{"compound": "Mg2Sr3", "space_group": "P4/mmm", "system": "neutral vacant Sr site (site 4 of 4), calculated in a cell of 40 atoms", "method": "r2SCAN", "average displacement of first-nearest-neighbor atoms away from the defect site [Å]": -0.167, "displacement d_max of the most displaced host atom [Å]": 0.520}
{"compound": "NbTe4 (niobium tetratelluride)", "space_group": "C2/c", "system": "Au-for-Nb substitution, sublattice concentration 1/6", "method": "N12", "remark": "doubtful: it includes the strain energy of another functional's geometry", "ΔE_sub [eV]": 3.05}
{"compound": "CdAs2 (cadmium diarsenide)", "space_group": "I4_122", "system": "Hf-for-Cd substitution, sublattice concentration 1/8", "method": "MACE-MPA-0 (machine-learned potential)", "ΔE_sub [eV]": 0.30}
{"compound": "NiPtCo5Fe5", "space_group": "Imm2", "system": "neutral Ni on the Co site (site 3 of 5), calculated in a cell of 24 atoms", "method": "PBEsol", "D(E) averaged from about 0.4 eV below to about 0.4 eV above E_F [states/eV per atom]": 0.906, "spin polarization P close to the Fermi level [%]": -58.42, "M_tot per cell [Bohr magnetons]": 45.43, "largest on-site spin moment [Bohr magnetons]": 2.912}
{"compound": "FeCa2N2", "space_group": "C2/m", "system": "(001)-oriented surface, 11.2-Å-thick slab", "method": "PBEsol", "remark": "not the ground state", "surface energy γ [J m-2]": 1.19}
{"compound": "Ag2SnTe3", "space_group": "Cmc21", "method": "PBEsol", "bulk modulus [GPa]": 44}
{"compound": "Pd3Ba4", "space_group": "I-43d", "system": "neutral vacant Ba site, supercell size: 28 atoms, chemical potential limit: Ba-rich", "method": "PBEsol", "formation energy [eV]": 1.80}
{"compound": "LaGd2Al3F18", "space_group": "Immm", "method": "HSE06", "remark": "doubtful: it includes the strain energy of another functional's geometry", "mixing enthalpy with respect to Fm-3m LaAlF6 and Fm-3m GdAlF6 [meV/atom]": 2.616}
{"compound": "BiCu3S4", "space_group": "I-42m", "system": "neutral vacant Bi site, calculated in a cell of 32 atoms", "method": "AM05", "D(E) averaged from about 0.4 eV below to about 0.4 eV above E_F [states/eV per atom]": 0.697}
{"compound": "SnLi2S2Se", "space_group": "Cmc2_1", "method": "PBEsol", "CBM effective mass [mₑ]": 0.41}
{"compound": "Co4Fe", "system": "(0001)-oriented film, parent-cubic {111} orientation, thickness of about 8 Å, with replacement of the outermost cobalt by platinum", "method": "PBEsol", "mean NN distance [Å]": 2.331, "z_max − z_min of the atomic positions [Å]": 7.318, "minimum distance d_min from a substitution site to any atom in the rest of the slab [Å]": 2.485}
{"compound": "AuRuNb6", "space_group": "Pm-3", "system": "Cu-for-Ru substitution, sublattice concentration 1/4", "method": "HISS", "D(E) averaged from about 0.4 eV below to about 0.4 eV above E_F [states/eV per atom]": 0.677}